First-principles data

a-Si3N4 slab terminated by NH2 (4.3 nm⁻²) and NH (4.3 nm⁻²), (cyclopentadienyl)tris(dimethylamido)hafnium adsorbed on a full inhibitor layer of hexafluoroacetylacetone (enol) (bound by Hhfac + NH2* → C5HO2F6* + NH3; 1.7 per nm²), 1.16 nm² surface unit cell, gas-phase pressure of 10 Pa
functional: transition-state theory on r2SCAN+rVV10
remark: not checked against measurements; one patch of a glass that a learned potential made; the slab has a lower form; with estimated vibrations
lg θ_eq for molecular adsorption at 250 °C, with no reactions considered: -9.2

hydroxylated monoclinic HfO2 (-111) facet with 2.3 terminal OH and 2.3 μ-OH groups per nm², Hf atom (bonded to 4 O, and to 2 O of the surface) of intact adsorbed Hf(OMe)4, adsorption density 0.76 nm⁻²
functional: r2SCAN on r2SCAN+rVV10 geometries
remark: a bond of the surface opens
ground-state Bader charge of Hf: 2.64 e
final-state partial charge on Hf from Bader analysis, including the charge of the core hole: 2.78 e
screening electrons gained by the adsorbate with the core hole (Bader count, which overstates charge transfer): 0.34

gaseous GeF3I, name: trifluoroiodogermane
functional: PBE0-D3(BJ)//ωB97X-D3(BJ)
vertical ionization potential: 11.02 eV

O-deficient site (V_O) with added N close to the a-HfO2/a-InGaZn4O7 interface, a-InGaZn4O7 side of interface 1, d = 1.8 Å
functional: r2SCAN
remark: one site in one model; a lower structure may be missing; includes a wider rearrangement of the stack; not checked against measurements
binding energy E_b referenced to an isolated N atom, positive for a bound state, with the defect charge unchanged at +2: 2.00 eV
N binding energy with E_F at the valence band edge of a-InGaZn4O7 (free-atom reference, positive = bound): 4.11 eV
binding energy E_b referenced to an isolated N atom, positive for a bound state, for the Fermi level at the middle of the amorphous InGaZn4O7 band gap: 2.79 eV

1 ML H(fcc)/Ru(0001), N atom (in NH; bonded to H, and to 3 Ru of the surface) of reacted atomic N (turned into NH (with H from the slab, on Ru)), adsorption density 0.99 nm⁻²
functional: r2SCAN on r2SCAN+rVV10 geometries
remark: other products may be lower
ground-state Bader charge of N: -1.02 e
final-state partial charge on N from Bader analysis, including the charge of the core hole: -1.11 e
screening electrons gained by the adsorbate with the core hole (Bader count, which overstates charge transfer): 0.90

amorphous In2O3, In atom (with a share of the trapped electrons; neighbours O at 2.07, 2.13 and 2.32 Å; nearest metal In at 2.99 Å; 2.37 Å from the defect) at an O vacancy holding one H (charge -1; as H on metal; the missing O was bonded to 3 In; nearest metals In at 2.1 Å, In at 2.4 Å, In at 2.5 Å, In at 3.2 Å and In at 3.6 Å)
functional: r2SCAN
remark: such values missed their lab check, which had only other elements; a learned potential made the glass; it may ionize in a larger cell; metals trap two of the electrons, and in HSE06 such forms are almost never as stable as charge +1; includes a lasting rearrangement of the glass
nuclear quadrupole interaction constant C_Q(¹¹⁵In): -376 MHz
η (EFG): 0.64

a-In–Ga–Zn–O with cation ratio In:Ga:Zn = 1:1:4, Ga atom (neighbours O at 1.85, 1.87 and 1.89 Å; H at 1.56 Å; nearest metal In at 2.83 Å; 1.56 Å from the defect) at an O vacancy holding one H (charge -1; as H on metal; the missing O was bonded to 1 Ga and 3 Zn; nearest metals Ga at 1.7 Å, Zn at 2.0 Å, Zn at 2.5 Å, Zn at 2.6 Å and Zn at 3.3 Å)
functional: HSE06 on r2SCAN geometries
remark: such values missed their lab check; a learned potential made the glass; it may ionize in a larger cell; metals trap two of the electrons, and in HSE06 such forms are almost never as stable as charge +1; includes a lasting rearrangement of the glass
⁷¹Ga quadrupole coupling constant (C_Q): -24.7 MHz
η (EFG): 0.40

delta-titanium(III) nitride, Y at the Ti position (YTi)
functional: r2SCAN
remark: not checked against measurements
diagonal component of the isotropic elastic dipole tensor, P_11 = P_22 = P_33 (positive for lattice expansion): 17.6 eV